Calculated properties

| formula | space group | theory | formation energy per atom [eV atom⁻¹] |
|---|---|---|---|
| AgCu2SiS4 | I-42m | r2SCAN | -0.5 |